{"formula": "InAl₇N₈", "sg": "Cm, no. 8", "case": "Pdᵢ, ordered alloy", "xc": "HSE06 hybrid DFT", "remark": "a lower state may be missing; less sure for a partly filled d or f shell; the host's gap may be too narrow; this method missed its lab check", "(1+/2+) thermodynamic transition level above the valence band edge [eV]": 1.08, "(1+/2+) thermodynamic transition level below the conduction band edge [eV]": 3.46, "(0/1+) thermodynamic transition level above the valence band edge [eV]": 1.55, "(0/1+) thermodynamic transition level below the conduction band edge [eV]": 2.99}
{"formula": "Cl on N's site beside Cl on N's site in free-standing monolayer h-BN", "xc": "r2SCAN+rVV10 + spin-orbit coupling", "remark": "such values missed their lab check", "(0/1+) thermodynamic transition level above the valence band edge [eV]": -0.48, "vacuum-aligned ε(+1/0) [eV]": -6.52}
{"formula": "ferroelectric orthorhombic hafnia", "case": "Mnᵢ", "xc": "r2SCAN with HSE06 band edges", "remark": "a lower state may be missing; less sure for a partly filled d or f shell; a charge may not be stable; the host's gap may be too narrow", "(0/1+) thermodynamic transition level above the valence band edge [eV]": 4.29, "(0/1+) thermodynamic transition level below the conduction band edge [eV]": 1.79, "(1-/0) thermodynamic transition level above the valence band edge [eV]": 4.43, "(1-/0) thermodynamic transition level below the conduction band edge [eV]": 1.65, "(2-/1-) thermodynamic transition level above the valence band edge [eV]": 5.33, "(2-/1-) thermodynamic transition level below the conduction band edge [eV]": 0.76}
{"formula": "wurtzite aluminum nitride", "sg": "P6₃mc, no. 186", "case": "Tc_{Al}, total magnetic moment 2 μB for q = +2 and 1 μB for q = +1", "xc": "r2SCAN meta-GGA", "remark": "this method missed its lab check", "(1+/2+) thermodynamic transition level above the valence band edge [eV]": 1.51, "(1+/2+) thermodynamic transition level below the conduction band edge [eV]": 3.40}
{"formula": "sphalerite zinc telluride", "case": "B_{Te}", "xc": "r2SCAN+rVV10 with HSE06 band edges", "remark": "spin-orbit coupling matters here, and is left out", "(1-/0) thermodynamic transition level above the valence band edge [eV]": 0.60, "(1-/0) thermodynamic transition level below the conduction band edge [eV]": 1.73}
{"formula": "zincite (zinc(II) oxide)", "case": "Ptᵢ", "xc": "DD-RSH-CAM", "remark": "a lower state may be missing; spin-orbit coupling matters here, and is left out; less sure for a partly filled d or f shell; the host's gap may be too wide; this method missed its lab check", "(1+/2+) thermodynamic transition level above the valence band edge [eV]": 1.79, "(1+/2+) thermodynamic transition level below the conduction band edge [eV]": 2.15, "(0/1+) thermodynamic transition level above the valence band edge [eV]": 2.49, "(0/1+) thermodynamic transition level below the conduction band edge [eV]": 1.45}
{"formula": "cubic La2O3", "sg": "Ia-3", "case": "interstitial N", "xc": "HSE06 hybrid DFT", "remark": "a lower state may be missing; r2SCAN misplaces the host's 4f levels; the host's gap may be too narrow; this method missed its lab check", "(2+/3+) thermodynamic transition level above the valence band edge [eV]": 1.01, "(2+/3+) thermodynamic transition level below the conduction band edge [eV]": 3.94, "(0/2+) thermodynamic transition level above the valence band edge [eV]": 2.05, "(0/2+) thermodynamic transition level below the conduction band edge [eV]": 2.89, "(1-/0) thermodynamic transition level above the valence band edge [eV]": 2.66, "(1-/0) thermodynamic transition level below the conduction band edge [eV]": 2.29}
{"formula": "one additional La atom in normal-density a-SiO₂ (bond-switching model)", "case": "averaged over the lowest-energy site in each cell", "xc": "DD-PBE0 on r2SCAN geometries", "remark": "not checked against measurements; the glass is a bond-switching model", "(2+/3+) thermodynamic transition level above the valence band edge [eV]": 5.05, "(1+/2+) thermodynamic transition level above the valence band edge [eV]": 5.38, "(0/1+) thermodynamic transition level above the valence band edge [eV]": 7.90}